DFT results

Zn4In4PO9 in Cm, distant pair by PBEsol+D3(BJ) (remark: doubtful: it includes the strain energy of another functional's geometry) -> interaction energy of the pair (negative for attraction) -0.705 eV
Hf2Nb16C15 in P1, closely spaced impurity pair by PET-OMAD-S (machine-learned potential) -> interaction energy of the pair (negative for attraction) 0.071 eV
Al7SiP6As2 in P1, closely spaced impurity pair by SCAN+rVV10 (remark: doubtful: it includes the strain energy of another functional's geometry) -> interaction energy of the pair (negative for attraction) 0.024 eV
Sc9NbGe6 in P-31m, far pair by DFT (PBEsol) -> interaction energy of the pair (negative for attraction) -0.286 eV
Rh15Ir2Pt19 in Cm, middle pair by r2SCAN-L (remark: doubtful: it includes the strain energy of another functional's geometry) -> interaction energy of the pair (negative for attraction) 0.000 eV
Ta7PbW8 in C2/m, closely spaced impurity pair by HSE03 (remark: doubtful: it includes the strain energy of another functional's geometry) -> interaction energy of the pair (negative for attraction) -0.196 eV
Be7FeCu8 in Fd-3m, distant pair by DFT-LDA (remark: doubtful: it includes the strain energy of another functional's geometry) -> interaction energy of the pair (negative for attraction) 0.256 eV
Sr2Ca2La4In7Sn in Cm, close pair by r2SCAN+SOC (remark: doubtful: it includes the strain energy of another functional's geometry) -> interaction energy of the pair (negative for attraction) 0.066 eV
Na10Pd5S9O in P1, middle pair by OFR2 (remark: doubtful: it includes the strain energy of another functional's geometry) -> interaction energy of the pair (negative for attraction) -0.017 eV
Y9ZrIn6 in P1, distant pair by HSE06 hybrid DFT (remark: doubtful: it includes the strain energy of another functional's geometry) -> interaction energy of the pair (negative for attraction) 0.655 eV
Y7AuO12 in C2/c, far pair by PET-OMat-S (machine-learned potential) -> interaction energy of the pair (negative for attraction) 0.014 eV
Fr6Ga8Sn in Cm, middle pair by r2SCAN meta-GGA -> interaction energy of the pair (negative for attraction) 0.007 eV
Mg6Cd9Bi2Se13 in Cm, far pair by r2SCAN meta-GGA (remark: doubtful: the reference from which the result counts may be unsound) -> interaction energy of the pair (negative for attraction) 0.446 eV
Ti5NbNi6Ag3 in Cm, far pair by PET-OMAD-S (machine-learned potential) (remark: doubtful) -> interaction energy of the pair (negative for attraction) -0.011 eV
In6Al5GeP10Sb2 in Cm, distant pair by DFT-LDA (remark: doubtful: it includes the strain energy of another functional's geometry) -> interaction energy of the pair (negative for attraction) 0.165 eV
Co5IrPd6 in P3m1, middle pair by BEEF-vdW (remark: doubtful: it includes the strain energy of another functional's geometry) -> interaction energy of the pair (negative for attraction) 0.049 eV
Sr6Au9Ag3Al10Cd2 in P2, close pair by PET-MAD-S 1.6 (machine-learned potential) -> interaction energy of the pair (negative for attraction) 0.037 eV
Rh6Sn6SbS5 in P1, close pair by CHGNet 0.3.0+D3(BJ) (machine-learned potential) -> interaction energy of the pair (negative for attraction) -0.047 eV
AuAs2OF11 in P1, closely spaced impurity pair by DFT-LDA (remark: doubtful: it includes the strain energy of another functional's geometry) -> interaction energy of the pair (negative for attraction) 0.749 eV
Ta4PdIr11 in Amm2, closely spaced impurity pair by HSE06 hybrid DFT (remark: doubtful: it includes the strain energy of another functional's geometry) -> interaction energy of the pair (negative for attraction) -0.056 eV
Hf9Zr3N5F in P1, distant pair by DFT (PBEsol) (remark: doubtful: the reference from which the result counts may be unsound) -> interaction energy of the pair (negative for attraction) -0.020 eV
Ni8CrIn7 in Cmmm, middle pair by PET-OMat-S (machine-learned potential) -> interaction energy of the pair (negative for attraction) -0.004 eV
Hf2Zr16Zn3N3 in P1, closely spaced impurity pair by HSE06 hybrid DFT (remark: doubtful: it includes the strain energy of another functional's geometry) -> interaction energy of the pair (negative for attraction) -0.041 eV
Fe3Nb3SO11 in P1, middle pair by DFT (PBEsol) (remark: not the ground state; doubtful: the cells may differ in a second way, such as a distortion that only some of them made, so their differences needn't come from the stated change) -> interaction energy of the pair (negative for attraction) 0.812 eV